hexagonal Au2Ga2Sn(0001) in P63/mmc, hexagonal, 19.1 Å thin film; rev-vdW-DF2 (remark: doubtful: it includes the strain energy of another functional's geometry); E_surf: 0.8 J/m2
monoclinic BaSr3Cd4Sb4Br4 in Pm, monoclinic; PET-MAD-S 1.6 (machine-learned potential) (remark: doubtful); alloy formation enthalpy from the R-3m parent compounds SrCdSbBr and BaCdSbBr: -0.677 meV atom⁻¹
rhombohedral AlSnS2(11-20) in R-3m, rhombohedral, 8.6 Å thin film; DFT-r2SCAN; vacuum work function: 5.4 eV
trigonal BeZn3Te4 in P3m1, trigonal, Ag atom occupying a Be lattice site, site fraction 1/4; DFT-HSE06 (remark: doubtful: it includes the strain energy of another functional's geometry); substitution energy E_sub: 1.1 eV
Ra2TeH2, (101) thin film, approximately 8 Å thick, indexed in the unit cell of the ordered structure; DFT-r2SCAN; theoretical Eg (direct): 2.197 eV
trigonal MgSc3In2 in P-3m1, trigonal; DFT-HSE06; D(E) averaged from about 0.4 eV below to about 0.4 eV above EF: 0.526 states/eV per atom
hexagonal CdS, Ti atom occupying a Cd lattice site, 5.56% Ti substitution; DFT-r2SCAN (remark: doubtful: the k-mesh, or the interpolation on it, may be too coarse); average distance from the dopant site to its 4 nearest neighbors: 2.451 Å
rhombohedral Sc3Hf5N8 in R-3m, rhombohedral, neutral Hf monovacancy (site 2 of 3), 32-atom cell, chemical potentials of the pure elements; DFT (LDA) (remark: doubtful: it includes the strain energy of another functional's geometry); E_form: 4.1 eV